{"formula": "CaMgCuS₃", "sg": "P-62m", "xc": "rev-vdW-DF2", "remark": "doubtful: it includes the strain energy of another functional's geometry", "formation energy from the elements [eV per atom]": -1.19}
{"formula": "TiNb₄AlC₂", "sg": "P-6m2", "xc": "PBEsol", "formation energy from the elements [eV per atom]": -0.46}
{"formula": "VSn₂S₆", "sg": "C2/m", "case": "freestanding sheet, 1 layer thick", "xc": "LDA", "remark": "doubtful: it includes the strain energy of another functional's geometry", "formation energy from the elements [eV per atom]": -0.53}
{"formula": "Li2MgZrO4", "sg": "I-4m2", "xc": "optB86b-vdW", "remark": "doubtful: it includes the strain energy of another functional's geometry", "formation energy from the elements [eV per atom]": -2.94}